[r2SCAN+U] CaFe₃O(PO₄)₃ (space group P2₁/m, No. 11): formation energy = -2.40 eV per atom